Computed values

zinc-blende CdTe (F-43m), Ni on Cd's site; HSE06 (remark: this method missed its lab check on levels); ZPL energy for hole capture by the -1 charge state: 1.04 eV; lattice relaxation energy for hole capture by the -1 charge state: 0.17 eV; mean phonon energy ħω for hole capture at q = -1: 14 meV; lower-bound estimate of the Huang–Rhys parameter S for hole trapping in charge state -1: 12.5; classical barrier height E_b for nonradiative h⁺ capture at q = -1: 1.12 eV; emission peak energy for radiative hole capture in charge state -1: 0.87 eV
hexagonal TaN (No. 189), Ptᵢ diffusion; optB86b-vdW on r2SCAN geometries (remark: not checked against measurements); migration energy along [001]: 3.07 eV; upper bound on the 3D migration barrier: 3.89 eV; energy of the true interstitial relative to the lowest-energy configuration, in which it occupies a host site: 1.75 eV; migration barrier for purely interstitial diffusion, without occupying a host lattice site: 1.90 eV
a-InGaZnO (In:Ga:Zn = 5:1:6), O atom (neighbours Zn at 2.00 Å (which has 4 O), In at 2.09 Å (4 O), Zn at 2.11 Å (4 O), In at 2.30 Å (6 O); 2.69 Å from the defect) at an O vacancy (charge +2; the missing O was bonded to 2 In and 2 Zn; nearest metals Zn at 2.1 Å, In at 2.2 Å, In at 2.3 Å, Zn at 2.4 Å and Zn at 3.2 Å); r2SCAN with half a core hole (remark: such values missed their lab check; a learned potential made the glass); O K-edge absorption onset shift relative to the same atom without the defect: -0.30 eV; shift in the center of gravity of the O K-edge absorption relative to the same atom without the defect: 0.03 eV
4H-SiC, substitutional magnesium impurity at the silicon site neighboring a substitutional chlorine impurity at the carbon site, 4H polytype, charge 0, spin 1/2, on the hexagonal site of C and the quasi-cubic site of Si, about C1 symmetry, nucleus: Si with 4 C at 1.88 to 1.89 Å and 1 Si at 2.61 Å, 2.61 Å from the atom with the most spin; HSE06 (remark: the isotropic part lacks core polarization); isotropic hyperfine interaction with the ²⁹Si nucleus: -29.9 MHz; anisotropic ²⁹Si hyperfine constant b (A∥ = a + 2b): -1.39 MHz
AlP (F-43m) at a substitutional Mg doping level of 3.8×10²⁰ cm⁻³ (Al-site dopant fraction x = 1.56%), periodically doped with neutral impurities, r2SCAN cell parameters from before doping, excluding SOC; LAK on r2SCAN geometries (remark: the same calculation in HSE06 missed its lab check); computed ΔE_g (undoped host, same hole density, jellium background): 0.013 eV; optical effective mass for the same hole doping modelled by a uniform neutralising background instead of dopants: 0.661 mₑ; unscreened plasma energy of the undoped host at the same hole concentration with a jellium background: 0.890 eV
theta-Al₂O₃, hydrogen in an interstitial position neighboring a substitutional silicon impurity at the aluminum site, charge +1, spin 1/2, on the Al site with 4 O at a mean 1.77 Å, about C1 symmetry, nucleus: Si with 4 O at 1.66 to 1.70 Å, part of the defect, 1.92 Å from the atom with the most spin; HSE06 (remark: this charge is never the stable one); Voronoi spin population of the atom: 0.051 electrons; s-orbital spin population in the atom's PAW sphere: 0.003 electrons; p-projected spin magnetization within the atom's PAW sphere: 0.020 electrons; integrated d spin density inside the atomic PAW sphere: 0.021 electrons
gas-phase conversion of InCl₂I to InClI₂ via protonolysis by HI with release of HCl; ωB97M-V//ωB97X-D3(BJ); 298 K reaction enthalpy: -27.8 kJ mol⁻¹; Δ_rG(100 °C, 1 bar): -26.1 kJ mol⁻¹; Δ_rG(200 °C, 1 bar): -25.5 kJ mol⁻¹; Δ_rG(300 °C, 1 bar): -24.8 kJ mol⁻¹; Δ_rG(400 °C, 1 bar): -24.2 kJ mol⁻¹
bare Ir(111), band of the antisymmetric C-H stretch of CH3 bonded to N (2 modes per cell) at the reacting site before the step SiMe3* → SiMe2* + Me* (earlier: SiMe3(NMe2) dissociates at its bond to NMe2), 1.0 nm² cell; PBEsol (remark: such values missed their lab check in r2SCAN+rVV10); intensity-weighted band center in the harmonic approximation: 2998 1/cm
In₂O₃ with an amorphous structure, In atom (with a share of the trapped electrons; neighbours O at 2.12, 2.13, 2.24 and 2.57 Å; nearest metal In at 2.86 Å; 1.87 Å from the defect) at an O vacancy (charge 0; the missing O was bonded to 4 In; nearest metals In at 1.9 Å, In at 2.1 Å, In at 2.3 Å, In at 2.8 Å and In at 3.9 Å); r2SCAN (remark: such values missed their lab check, which had only other elements; a learned potential made the glass; the structure isn't a minimum in HSE06; it may ionize in a larger cell); ¹¹⁵In NQCC (C_Q): -264 MHz; quadrupolar asymmetry parameter η_Q: 0.26
Si₀.₅Ge₀.₅(100)(2×1) surface with one chlorine atom bonded to each end of every dimer, Si atom (in H8NSi3; bonded to 3 H and N; one of 2 alike) of reacted trisilylamine (split into ClH8NSi3 (with Cl from the slab, with no bond to the surface) and H (on Ge)), θ = 0.82 nm⁻²; HSE06 ΔSCF on r2SCAN+rVV10 geometries (remark: its lab check passed, but had no case like this; one random arrangement of the alloy; other products may be lower); Si 2p3/2 binding energy (referenced to the vacuum level of the adsorbate-free surface, calibrated to one measured line): 106.30 eV; silicon 2p3/2 core-electron binding energy shift (ΔCEBE) from the same level in the substrate: 0.87 eV
Mo(N(CH3)2)4 adsorbed on Mo(321) precovered with 6.6 CO per nm², 1.67 nm² cell; RPBE//rev-vdW-DF2 (remark: the same calculation in rev-vdW-DF2 missed its lab check on clean surfaces; the layer rearranges into a higher form than its reference, and a lower one may exist); chemisorption or physisorption energy (negative if bound): 0.56 eV
GaAlSb2 (P-4m2), vanadium (V, which isn't a vacancy) on Al's site, an ordered alloy, with the pure elements as reservoirs; HSE06 (remark: a hybrid suits this metal reservoir poorly; not checked against measurements); formation energy for E_F in the middle of the band gap: 0.79 eV; defect charge state q (E_F at midgap): 0.00 e; formation energy (charge 0, Fermi level at VBM): 0.79 eV; formation energy (charge -1, Fermi level at VBM): 1.53 eV
hydrogen interstitial (H_i) in a-In-Sn-Zn-O with In:Sn:Zn = 3:1:2, 145-atom cell, configuration 3; HSE06 (remark: a learned potential made the glass; the activation energy is too high, to judge by measurements on In-Ga-Zn oxides); minimax barrier for long-range diffusion starting at the lowest-energy site, charge state +1: 1.16 eV
a-InGaZnO (In:Ga:Zn = 2:3:1), Ga atom (bonded to 4 O; 2.68 Å from the defect) at interstitial H (charge -1; as H on metal; nearest metals In at 1.8 Å, In at 2.1 Å, Ga at 2.7 Å, Ga at 2.8 Å and In at 3.2 Å); r2SCAN (remark: such values missed their lab check; a learned potential made the glass; the structure isn't a minimum in HSE06; usually not the lowest form at this charge; includes a lasting rearrangement of the glass); ⁷¹Ga quadrupole coupling C_Q (eQV_zz/h): -12.0 MHz; quadrupolar asymmetry parameter η_Q: 0.46
Ru (Fm-3m), under a constant hydrostatic pressure of 4 GPa, in tension along [111], other stresses relaxed, stress and strain counted from the hydrostatic state; r2SCAN (remark: past the first instability in r2SCAN); tensile Cauchy stress σ at a strain of 20%: 55.4 GPa; tensile Cauchy stress σ at a strain of 22.5%: 54.6 GPa; tensile Cauchy stress σ at a strain of 25%: 53.0 GPa
bare (101̄0) surface of AlN, ordered monolayer of the phosphonic acid C11H26NO3P (R-PO(OH)2 → RPO3H* + H*, R = 11-aminoundecyl, H* on a surface anion), molecules packed at 3.24 per nm², 1 to a cell; rev-vdW-DF2 (remark: this kind of calculation missed its lab check; such changes were mostly too negative; protons moved, so the layer isn't quite the equation's product); ΔWF upon coating (vacuum-level offset, band bending not included): 0.01 eV
orthorhombic ZrSi₂ (No. 63), substitutional rhenium impurity at the zirconium site; PBEsol on r2SCAN geometries (remark: not checked against measurements); solution energy of Re relative to bulk Re and bulk Zr: 3.34 eV
a-InGaZnO₄ at a low density of 4.75 g/cm³, O atom (neighbours In at 2.13 Å (which has 4 O), In at 2.13 Å (5 O), Zn at 2.17 Å (4 O), In at 2.27 Å (5 O); 2.28 Å from the defect) at an O vacancy (charge +2; the missing O was bonded to 3 In and 1 Ga; nearest metals In at 2.4 Å, In at 2.6 Å, Ga at 2.7 Å, In at 3.0 Å and Zn at 3.6 Å); r2SCAN with half a core hole (remark: such values missed their lab check; a learned potential made the glass; the structure isn't a minimum in HSE06; includes a lasting rearrangement of the glass); O K-edge absorption onset shift relative to the same atom without the defect: -0.31 eV; shift in the center of gravity of the O K-edge absorption relative to the same atom without the defect: -0.45 eV
β-Si₃N₄ (No. 176), nitrogen vacancy neighboring a substitutional hafnium impurity at the silicon site, charge 0, spin 1/2, on the N site with 3 Si at a mean 1.73 Å, about Cs symmetry, nucleus: Si with 3 N at 1.72 to 1.79 Å, 2.66 Å from the atom with the most spin; PBEsol on HSE06 geometries; Voronoi spin population of the atom: 0.187 electrons
insertion channel of the gas-phase SiHCl + TiBr₄ reaction leading to Ti(SiHBrCl)Br₃; collision theory for hard spheres 5 Å across (remark: not checked against measurements; no saddle was found, and the real rate may be far lower; may be far slower at low pressure); upper bound on log10(k_∞/cm³ molecule⁻¹ s⁻¹) at 100 °C: -9.5; upper bound on log10(k_∞/cm³ molecule⁻¹ s⁻¹) at 200 °C: -9.5; upper bound on log10(k_∞/cm³ molecule⁻¹ s⁻¹) at 300 °C: -9.4; upper bound on log10(k_∞/cm³ molecule⁻¹ s⁻¹) at 400 °C: -9.4
cubic ZnSe, selenium vacancy neighboring a substitutional lithium impurity at the zinc site, charge +1, atom: Zn with 3 Se at 2.37 to 2.38 Å, 3.1 Å from the defect; r2SCAN ΔSCF (remark: such values missed their lab check, which had only other elements); Zn 2p XPS chemical shift relative to the defect-free host: 0.94 eV; initial-state Zn 2p binding-energy shift with respect to the pristine crystal: 0.90 eV; final-state contribution to the Zn 2p core-level shift relative to the perfect crystal: 0.04 eV
monoclinic HfO₂, substitutional zirconium impurity at the hafnium site neighboring a substitutional nitrogen impurity at the oxygen site, charge +2, spin 1/2, on the O site with 3 Hf at a mean 2.08 Å, about C1 symmetry, nucleus: O with 3 Hf at 2.05 to 2.11 Å, 2.69 Å from the atom with the most spin; PBEsol on HSE06 geometries; ¹⁷O isotropic hyperfine coupling constant: -8.18 MHz; anisotropic part b of the ¹⁷O hyperfine interaction (A∥ = a_iso + 2b): -6.67 MHz; eQV_zz/h at the ¹⁷O nucleus: -0.74 MHz; Voronoi spin population of the atom: 0.041 electrons
cristobalite-like GeSe₂ (No. 122), substitutional bismuth impurity at the germanium site; r2SCAN+rVV10; net atomic charge of Bi from Bader analysis, defect charge state +1: 0.99 e; net atomic charge of Bi from Bader analysis, defect charge state 0: 1.04 e; net atomic charge of Bi from Bader analysis, defect charge state -1: 1.05 e
monoclinic ordered Sc₀.₁₂₅Al₀.₈₇₅N (No. 8), silicon in an interstitial position, atomically ordered alloy, each species in equilibrium with its pure elemental phase; HSE06 (remark: a lower state may be missing; the guest may have taken a host atom's site; not checked against measurements); formation energy (charge +4, Fermi level at VBM): -4.89 eV; formation energy (charge +3, Fermi level at VBM): -2.47 eV
a Si dangling bond (backed by two O and one Si) with added S near the interface of SiO2 on Si(110), 1.4 Å into the amorphous SiO2 from interface 1; r2SCAN (remark: one site in one model; the site was built around H, so may be tight; a lower structure may be missing; the passivant also bonds to other atoms; not checked against measurements); passivation reaction energy (negative if exothermic) exchanging atoms with orthorhombic S8 (Fermi level at mid-gap of Si): -1.14 eV; passivation energy E_pass (H₂S in, H₂ out, negative = exothermic) at midgap Fermi level of Si: -0.85 eV
Ga–N bond cleavage in GaCl₂(H₂O)-NH₂ (a cluster model of GaN) by HF in aqueous solution, explicit solvation by 3 further H2O, 1 mol dm⁻³ etchant, mechanism in which the metal first coordinates the new ligand; r2SCAN-D4/SMD//B3LYP-D4 (remark: this method missed its lab check; the metal has fewer neighbors than in many solids, so may react far more easily than its film; the metal may hold too few waters; ωB97M-V's barriers on metals are below measured ones); largest free energy barrier at 25 °C measured from the reactants or any preceding minimum: 38.4 kJ mol⁻¹; log10 of the per-bond transition state theory rate in s⁻¹ at 25 °C in 1 M etchant: 6.1
m-ZrO₂(1̄11), clean surface, etch step *ZrCl + *O + HCl(g) → *ZrCl-Cl + *O-H, where Cl is shared with Zr (HCl splitting its H-Cl bond; once the site has reacted with 1 HCl), surface unit cell of 1.33 nm²; r2SCAN+rVV10 (remark: not checked against measurements; a barrierless path may exist; a higher saddle may lie on the way; no saddle was found); activation barrier relative to the initial state: 0.29 eV
bare GaAs(110), O atom (bonded to H and C) of intact adsorbed hexafluoroacetylacetone (enol), coverage 0.74 per nm²; r2SCAN+rVV10; interatomic distance between bonded O and H atoms: 0.97 Å; interatomic distance between bonded O and C atoms: 1.42 Å; Δz above the uppermost heavy atom of the adsorbate-free surface: 1.1 Å
wurtzite AlN with O on 6.25% of the anion sites and compensating vacancies on 2.08% of the cation sites, (0001) film at -2% biaxial strain, Al47N45O3 cell, uniform polarization reversal through the layered hexagonal structure; r2SCAN+rVV10; cell volume per cation at the saddle point: 18.02 Å^3; c/a (TS): 1.479; computed electronic band gap (at the transition state): 4.4 eV
(100) surface of HfF₄, reaction Hf(CH3CN)2* + 4 F* → Hf vacancy + HfF4(CH3CN)2(g) at a top Hf atom (originally bonded to 6 F), surface unit cell of 1.52 nm²; HSE06-D3(BJ)//r2SCAN+rVV10 (remark: not checked against measurements; a state may be metastable); E_des of the etch product: 4.52 eV
gaseous Fe(dmbd)(CO)2, name: dicarbonyl(2,3-dimethylbutadiene)iron; binary-encounter-Bethe (BEB) theory on G0W0 levels//ωB97X-D3(BJ) (remark: not checked against measurements; a ground state's spin is unsure); maximum total ionisation cross section by electron impact: 26.5 Å²; electron energy at the ionization cross section maximum: 82 eV
(101) surface of α-cristobalite SiO₂ with 4.9 Q³ silanols/nm², band of the Si-O stretch of OH bonded to Si (mixed with the bend of OH bonded to Si; motion of the slab's own bonds; 5 modes per cell) at the reacting site before the step O-SiMe3* + ZrCl4 → O-ZrCl3* + SiMe3Cl (earlier: SiMe3(NMe2) binds at O-H and loses NMe2 as HNMe2), 1.6 nm² supercell; r2SCAN+rVV10 (remark: such values missed their lab check in r2SCAN+rVV10); intensity-weighted band center in the harmonic approximation: 920 1/cm; harmonic wavenumber with deuterium substituted for hydrogen: 902 1/cm